Computed values

With r²SCAN, we obtain for Pt2B (Fm-3m) a volume per atom of 12.9 Å3/atom.
With r2SCAN+rVV10, we obtain for SrCaMnTe3 (Cmcm) a volume per atom of 31.8 Å3/atom.
With r2SCAN+rVV10, we obtain for KTl2AsI6 (R3) a volume per atom of 41.8 Å3/atom.
With r²SCAN, we obtain for Ca2Mn2Zn15 (R-3m) a volume per atom of 15.9 Å3/atom.